Zn<sub>3</sub>Sr<sub>2</sub>O<sub>5</sub> (Immm)
functional: LDA
hole mass (harmonic mean over directions): 1.236 m_e

Ag<sub>2</sub>Cr<sub>2</sub>SbS<sub>6</sub> (C2/m)
functional: r²SCAN
hole mass (harmonic mean over directions): 0.993 m_e
shear modulus (Hill average): 14.10 GPa
Young's modulus (Hill average): 38.92 GPa
largest spin moment on one atom: 2.755 μB
Poisson's ratio (Hill average): 0.380
longitudinal speed of sound in a polycrystal: 4.158 km/s

AgAu3In4O8 (R-3m)
functional: OFR2
remark: doubtful: the gap is so narrow that the bands may be inverted
hole mass (harmonic mean over directions): 0.517 m_e

Bi<sub>2</sub>CuRb<sub>5</sub> (R-3m)
functional: TASK
remark: doubtful
hole mass (harmonic mean over directions): 1.827 m_e

SrCaGeS4 (Fdd2)
functional: LDA
hole mass (harmonic mean over directions): 0.852 m_e

K<sub>4</sub>H<sub>3</sub>F (I4/mmm)
functional: r²SCAN
remark: doubtful
hole mass (harmonic mean over directions): 1.303 m_e

MnRbFrF<sub>6</sub> (F-43m)
functional: GGA-PBEsol
remark: doubtful
hole mass (harmonic mean over directions): 5.284 m_e

Al<sub>4</sub>InAs<sub>4</sub>Sb (Cm)
functional: GGA-PBEsol
hole mass (harmonic mean over directions): 0.218 m_e